Ni2B (space group I4/mcm); DFT-PBE; density of states N(E) averaged over approximately EF ± 0.4 eV 0.626 states/eV per atom
NbW₂MoSe₈ (space group P-6m2); DFT (LDA); density of states N(E) averaged over approximately EF ± 0.4 eV 0.236 states/eV per atom
Hf3As2 (space group C2/m); DFT-r2SCAN; density of states N(E) averaged over approximately EF ± 0.4 eV 0.532 states/eV per atom
HfTi₂C₃ (space group Immm); DFT-PBEsol; density of states N(E) averaged over approximately EF ± 0.4 eV 0.162 states/eV per atom; direction-averaged ωp 3.499 eV; mean ρ0 × λ over crystal directions 24.86 10⁻¹⁶ Ω m²; energy relative to the composition-weighted average of TiC and HfC in their Fm-3m forms 49.15 meV/atom
Ge₇C (space group P-43m), neutral interstitial carbon (Cᵢ), 32-atom cell; MS2; density of states N(E) averaged over approximately EF ± 0.4 eV 0.209 states/eV per atom
Cd₃SnS₄ (space group Cmmm), substitutional arsenic impurity at the sulfur site (As_S) (next to 4 Cd and 2 Sn), 25% As; DFT-PBEsol (remark: doubtful: the average over energy may be far from the value at the Fermi level itself, and can even change the other way); density of states N(E) averaged over approximately EF ± 0.4 eV 0.181 states/eV per atom
ordered Ta₀.₈Nb₀.₂C (space group R-3m), substitutional hafnium impurity at the tantalum site (Hf_Ta) (site 2 of 2), 8.33% Hf; DFT-PBEsol; density of states N(E) averaged over approximately EF ± 0.4 eV 0.307 states/eV per atom
TiPtSe₃Te, substitutional iodine impurity at the tellurium site (I_Te) in a sheet, 1 in 6; DFT-PBEsol; density of states N(E) averaged over approximately EF ± 0.4 eV 0.224 states/eV per atom
CdPd₁₁Au₆In₆Sn₆ (space group P31m); LAK; density of states N(E) averaged over approximately EF ± 0.4 eV 0.346 states/eV per atom
ThSbSe (space group P4/nmm), neutral missing antimony atom (V_Sb), 24-atom cell; r²SCAN+SOC; density of states N(E) averaged over approximately EF ± 0.4 eV 0.496 states/eV per atom
Hf₄CN₂ (space group I-4m2); DFT-PBE; density of states N(E) averaged over approximately EF ± 0.4 eV 0.491 states/eV per atom; energy relative to the composition-weighted average of Hf₄N₃ and Hf₄C₃ in their I4/mmm forms -6.903 meV/atom
TiNbC (space group P3m1), substitutional tantalum impurity at the niobium site (Ta_Nb), 1 in 9; DFT-PBE (remark: doubtful); density of states N(E) averaged over approximately EF ± 0.4 eV 0.795 states/eV per atom
TaW (space group Pm-3m), neutral Ta-on-W antisite, 32-atom cell; BLYP; density of states N(E) averaged over approximately EF ± 0.4 eV 0.746 states/eV per atom
Si₂CGe (space group P3m1), substitutional gallium impurity at the silicon site (Ga_Si) (next to 1 Ge and 3 Si), 12.5% Ga; DFT-PBE; density of states N(E) averaged over approximately EF ± 0.4 eV 0.170 states/eV per atom
Y₄Pt₄Sn₃Ge (space group P-43m); DFT-r2SCAN; density of states N(E) averaged over approximately EF ± 0.4 eV 0.865 states/eV per atom
PdPb2 (space group I4/mcm); DFT-r2SCAN; density of states N(E) averaged over approximately EF ± 0.4 eV 0.454 states/eV per atom